Calculated properties

crystal	space group	case	functional	remark	result
BCl₃ on the fluorinated α-Al₂O₃ (0001) face with 5.1 on-top F and 5.1 bridging F per square nanometre	-	coverage 0.73 per nm², reacted: split into BCl2 (on F) and Cl (on Al), 1 B-Cl bond opened	HSE06-D3//r²SCAN+rVV10	not checked against measurements; other products may be lower	reactive chemisorption energy, gas-phase reference (negative = exothermic) -0.90 eV
NiSi	Pnma	Cd impurity, rich limits set by the pure elements or spontaneous vacancies, ignoring other compounds	RPBE on r²SCAN geometries	not checked against measurements	Ni-rich equilibrium activation enthalpy of interstitial diffusion, with its most stable site as the zero of energy 4.74 eV; Si-rich equilibrium activation enthalpy of interstitial diffusion, with its most stable site as the zero of energy 3.81 eV
ordered In₀.₅Al₀.₅P	P4̄m2	gold in an interstitial position	r²SCAN	this charge state isn't settled	QTAIM charge of the Au atom with the defect in the +1 charge state -0.45 e; QTAIM charge of the Au atom with the defect in the -1 charge state -0.35 e
gaseous InCl(OtBu)	-	name: (tert-butoxo)chloroindium	binary-encounter-Bethe (BEB) theory on G0W0 levels//ωB97X-D3(BJ)	not checked against measurements	total electron-impact ionization cross section Q_ion(70 eV) 21.1 Å²; total electron-impact ionization cross section Q_ion(100 eV) 20.7 Å²; total electron-impact ionization cross section Q_ion(200 eV) 16.6 Å²; total electron-impact ionization cross section Q_ion(500 eV) 9.93 Å²; total electron-impact ionization cross section Q_ion(1000 eV) 6.07 Å²
4H-SiC	P63mc	Cl on C's site next to vanadium (V, which isn't a vacancy) on Si's site, 4H polytype, charge +3, spin 1/2, on the quasi-cubic site of C and the quasi-cubic site of Si, about Cs symmetry, nucleus: C with 3 Si at 1.86 to 1.87 Å and 1 V at 1.95 Å, 1.95 Å from the atom with the most spin, mean of 2 alike	DD-PBE0 on HSE06 geometries	-	isotropic ¹³C hyperfine coupling constant -11.7 MHz; axial component b of the carbon-13 hyperfine tensor (A∥ = a + 2b) 3.38 MHz; net unpaired spin inside the atomic Voronoi polyhedron 0.015 electrons
a-InZnO (In:Zn = 2:1)	-	Zn atom (bonded to 4 O; 2.44 Å from the defect) at interstitial H (charge +1; as a hydroxyl; nearest metals Zn at 2.4 Å, In at 2.5 Å, Zn at 2.5 Å, In at 2.9 Å and Zn at 3.1 Å)	HSE06 on r²SCAN geometries	such values missed their lab check; a learned potential made the glass	C_Q(⁶⁷Zn) 16.8 MHz
gaseous AlH2(nBu)	-	name: butyldihydridoaluminium	binary-encounter-Bethe (BEB) theory on G0W0 levels//ωB97X-D3(BJ)	not checked against measurements	position of the maximum in the electron ionisation cross-section 67 eV
MgO	Fm3̄m	complex of nitrogen substituting for oxygen and sodium substituting for magnesium, charge +1, spin 1/2, about Cs symmetry, nucleus: O with 6 Mg at 2.09 to 2.17 Å, 2.7 Å from the atom with the most spin, mean of 2 alike	r²SCAN on HSE06 geometries	this charge is never the stable one; in a test radical the isotropic part was over 25% off the all-electron value	¹⁷O hyperfine coupling (Axx + Ayy + Azz)/3 -6.23 MHz; axial component of the ¹⁷O hyperfine tensor, (A∥ − A_iso)/2 -5.64 MHz
amorphous HfO2 on amorphous InGaZn4O7	-	Zn atom (bonded to 3 O at 1.95 to 2.10 Å and 2 F at 2.07 to 2.17 Å; bonded to the added F; 1.1 Å into the amorphous InGaZn4O7 from the interface) at an O vacancy with added 2 F (charge 0; 1.3 Å into the amorphous InGaZn4O7 from the interface) in a stack	r²SCAN ΔSCF on HSE06 geometries	atoms' shifts narrowly missed their lab check; one small model of the interface	Zn 2p binding energy shift relative to the average inside the defect-free amorphous InGaZn₄O₇ 0.31 eV
B2H6 adsorbed on hydroxylated β-Ga2O3(010), with 5.8 terminal OH and 5.8 bridging OH per nm²	-	coverage 0.73 per nm², intact	r²SCAN+rVV10	-	Bader charge on the adsorbate (net, positive for electron loss) 0.01 e; vacuum energy level shift on adsorption 0.18 eV
a-GaZnO (Ga:Zn = 1:1)	-	Zn atom (bonded to 4 O at 1.91 to 2.14 Å), defect-free, quenched sample 8	r²SCAN with semicore states	such values missed their lab check; a learned potential made the glass	C_Q(⁶⁷Zn) 29.4 MHz
Si	Fd3̄m	substitutional Tl on the Si site at the 30° Shockley partial dislocation, Burgers vector 1/6⟨112⟩, line along ⟨110⟩, glide plane (111), core structure: glide set, with its core atoms paired along the line, one defect per 15.4 Å of line	HSE06 on r²SCAN geometries	the same calculation in r2SCAN missed its lab check	binding energy to the dislocation (positive = attractive) at a Fermi level 0.16 eV above the VBM 0.84 eV; binding energy to the dislocation (positive = attractive) at a Fermi level 1.11 eV above the VBM 0.53 eV
ZnInGaO4	R3m	La on Ga's site, ordered model, neutral	r²SCAN + T-matrix	not checked against measurements; the real, disordered material conducts heat much less well	lowest resonant phonon-scattering frequency, sharp or broad, from the scattering phase shifts 1.9 THz
Ru on the W site at the (103)[010] symmetric tilt grain boundary in C11b WSi₂	-	most stable site, one solute atom per 1.00 nm²	r²SCAN	-	distance from the Ru solute to the nearest Si atom 2.52 Å; distance from the Ru solute to the nearest W atom 3.08 Å; Bader charge on the Ru solute atom -0.67 e; Ru solute Voronoi volume 13.5 Å^3
Pca2₁ HfO₂ with 12.5% Ce on the cation sites	-	(111) film at +2% biaxial strain, one quasi-random Hf28Ce4O64 cell, uniform polarization reversal with the polar and spacer layers swapping roles	r²SCAN+rVV10	-	mean anion travel with respect to the cation sublattice 0.500 Å; average effective charge carried by an anion during switching -1.92 e
a-InGaZnO (In:Ga:Zn = 10:1:1)	-	14 O atoms (those within 4 Å of the defect) at an O vacancy holding one H (charge -1; as H on metal; the missing O was bonded to 4 In; nearest metals In at 2.0 Å, In at 2.5 Å, In at 2.5 Å, Ga at 2.7 Å and In at 3.2 Å)	r²SCAN	not checked against measurements; a learned potential made the glass; it may ionize in a larger cell; metals trap two of the electrons, and in HSE06 such forms are almost never as stable as charge +1; includes a lasting rearrangement of the glass; without the cell's charged background, about 0.2 eV higher per unit of positive charge	mean initial-state ΔEB(O 1s) relative to the same atoms with no defect -0.05 eV
HfO₂ (polar orthorhombic, No. 29) doped with La and Ta on 6.25% and 6.25% of the cation sites respectively	-	clamped to the polar phase's (001) plane at -2% biaxial strain, in its own lowest orientation, one quasi-random Hf28La2Ta2O64 cell	DFT-LDA	not checked against measurements	shortest edge length of the pseudo-cubic unit cell 4.917 Å; intermediate pseudocubic lattice constant 5.099 Å; longest pseudocubic lattice constant 5.225 Å
gas-phase protolysis TaH3Cp2 + CH3OH → TaH3(CH3O)Cp + CpH	-	-	PBE0-D3(BJ)//ωB97X-D3(BJ)	the same calculation in ωB97M-V missed its lab check on activation energies	ΔH‡ (298 K, singlet path, vs. separated reactants) 131.8 kJ/mol
β-Si₃N₄(0001) (NH₂: 6.0 nm⁻², NH: 6.0 nm⁻²)	-	band of the N-H stretch of NH bonded to two Si (one mode per cell) at the reacting site after the step N-H* + Hf(OMe)4 → N-Hf(OMe)3* + MeOH, 1.5 nm² cell	r²SCAN+rVV10	the product may have lower forms	average length of the stretching bonds 1.014 Å; bond-parallel Cartesian force constant k∥ between the two bonded atoms 40.7 eV/Å²
fluorinated monoclinic HfO₂(001) surface with 7.6 bridging F atoms per nm²	-	O atom (bonded to C, and to Hf of the surface; accepting an H bond from O) of intact adsorbed acetylacetone (enol), coverage 0.95 per nm²	r²SCAN ΔSCF on r²SCAN+rVV10 geometries	its lab check passed, but had no case like this; one of several forms of this termination; the surface is metastable, as it has a lower form	EB(O 1s) (adsorbate-free surface E_vac = 0, calibrated to one experimental line) 538.31 eV; oxygen 1s core-electron binding energy shift (ΔCEBE) from the same level in the substrate 1.87 eV; O 1s CLS in the initial-state approximation, relative to the substrate peak 1.03 eV; final-state contribution to the O 1s core-level shift relative to the substrate peak 0.84 eV
a-InZnO (In:Zn = 1:2)	-	In atom (bonded to 5 O; to 6 O without the defect; 2.65 Å from the defect) at an O vacancy with two H 4.3 Å away (charge 0; as two H on metals; the missing O was bonded to 4 In; the metals nearest to the vacant site are In at 2.2 Å, In at 2.7 Å, In at 2.7 Å, In at 2.9 Å and Zn at 3.0 Å)	HSE06 on r²SCAN geometries	such values missed their lab check, which had only other elements; a learned potential made the glass; includes a lasting rearrangement of the glass	¹¹⁵In NQCC (C_Q) 362 MHz
Co/Ni(2 ML)/Co(0001) with the overlayer pseudomorphic, single adatom	-	-	r²SCAN+rVV10	this method missed its lab check on metal adatoms; the added element's arrangement is assumed	energy change on adsorbing an isolated atom on the surface (negative if bound) -3.677 eV
P63mc 4H-SiC with 1.56% substitution of Si by O (7.6×10²⁰ cm⁻³)	-	periodic array of neutral dopants, site beside 4 C (hexagonal), at the undoped r2SCAN lattice, site symmetry m, no spin-orbit coupling	LAK on r²SCAN geometries	not checked against measurements; another form is close in energy, and other methods may prefer it	impurity scattering potential for electrons (rms matrix element times cell volume) at q = 1.18 Å⁻¹ and 0.00 eV from the conduction band edge 39 eV Å³
amorphous In-Zn oxide (In:Zn = 5:1)	-	In atom (bonded to 5 O; 1.90 Å from the defect) at an O vacancy (charge +2; the missing O was bonded to 3 In; nearest metals In at 1.9 Å, In at 2.0 Å, In at 2.2 Å, In at 3.7 Å and In at 3.9 Å)	HSE06 on r²SCAN geometries	such values missed their lab check, which had only other elements; a learned potential made the glass	¹¹⁵In NQCC (C_Q) -203 MHz
the reaction Si3H8* → SiH3SiH2SiH2* + H* on Si-terminated tetragonal MoSi2(112) precovered with 4.0 N(CH3)2 per nm²	-	1.24 nm² cell	optB88-vdW//rev-vdW-DF2	the same calculation in rev-vdW-DF2 missed its lab check on clean surfaces' barriers	intrinsic activation energy of the surface step, from the adsorbed reactant 0.93 eV; ETS − E(separately adsorbed products) 1.37 eV; ETS relative to the gas-phase reactant 0.32 eV
gaseous CH3CF=CH2	-	name: 2-fluoropropene	binary-encounter-Bethe (BEB) theory on G0W0 levels//ωB97X-D3(BJ)	this method missed its lab check	σ_max (total electron-impact ionization) 8.55 Å²
zinc-blende BP	F4̄3m	gold in an interstitial position	G0W0@r²SCAN + r²SCAN relaxation energies	a lower state may be missing; not converged with the cell's size; spin-orbit coupling matters here, and is left out; less sure for a partly filled d or f shell; not checked against measurements	transition level ε(0/−) measured from the VBM 1.84 eV
isolated W atom adsorbed at the B-type ledge of Mg(0001) (triangular microfacet geometry)	-	-	r²SCAN+rVV10	this method missed its lab check on metal adatoms; the adatom is metastable, as it's lower once it enters or rearranges the surface; functionals disagree on its spin	adsorption energy of the adatom attached to the step from the lower terrace, free-atom reference (negative = bound) -3.440 eV
CH₃CH(CH₃)OH* dissociation to CH₃CH(CH₃)O* + H* on N(CH₃)₂/Mo(110) with 4.5 N(CH₃)₂ species/nm²	-	1.12 nm² cell	harmonic transition-state theory on optB88-vdW//rev-vdW-DF2	the same calculation in rev-vdW-DF2 missed its lab check on clean surfaces' barriers; the layer rearranges into a higher form than its reference, and a lower one may exist; may be too fast, as any rise to the separated fragments isn't counted	log₁₀ of the forward rate constant kf (s⁻¹) at 200 °C 7.7; log₁₀ of the forward rate constant kf (s⁻¹) at 300 °C 8.2; log₁₀ of the forward rate constant kf (s⁻¹) at 400 °C 8.6
fluorinated anatase TiO₂(101) bearing F at 5.2 terminal and 5.2 bridging sites per nm²	-	O atom (bonded to C, and to Ti of the surface) of intact adsorbed HCOOH, coverage 0.86 per nm²	r²SCAN ΔSCF on r²SCAN+rVV10 geometries	not checked against measurements	O 1s binding energy shift relative to O bonded to C in gas-phase HCOOH 0.53 eV; O 1s CLS in the initial-state approximation, relative to O bonded to C in isolated HCOOH molecules 2.59 eV; final-state relaxation contribution to the O 1s chemical shift from oxygen bonded to carbon in the free HCOOH molecule -2.06 eV
amorphous Ga-Zn oxide (Ga:Zn = 1:2)	-	Ga atom (bonded to 4 O; 3.92 Å from the defect) at an O vacancy holding one H (charge -1; as H on metal; the missing O was bonded to 4 Zn; nearest metals Zn at 1.8 Å, Zn at 1.8 Å, Zn at 2.0 Å, Zn at 2.2 Å and Ga at 3.1 Å)	r²SCAN	not checked against measurements; a learned potential made the glass; it may ionize in a larger cell; metals trap two of the electrons, and in HSE06 such forms are almost never as stable as charge +1; without the cell's charged background, about 0.2 eV higher per unit of positive charge; with the core hole its sign may differ	Ga 1s XPS binding energy shift (initial-state approximation) referenced to the mean of all Ga sites in the defect-free film -0.67 eV; initial-state contribution to the Ga 1s binding energy shift, referenced to the same atom with no defect present -0.07 eV
a-InGaZnO (In:Ga:Zn = 1:4:1)	-	H atom (of a hydroxyl; nearest O at 0.973 and 1.93 Å; its O has Ga at 1.92 Å (which has 5 O), Ga at 1.92 Å (5 O)) at an O vacancy holding two H (charge +2; as one H on metal and a hydroxyl; the missing O was bonded to 2 Ga and 1 Zn; nearest metals Ga at 1.8 Å, Ga at 1.9 Å, Zn at 2.6 Å, Ga at 2.9 Å and Ga at 3.7 Å)	LAK on r²SCAN geometries	such values missed their lab check, which had only other elements; a learned potential made the glass	²H quadrupole coupling constant C_Q 0.260 MHz; asymmetry parameter of the nuclear quadrupole interaction 0.08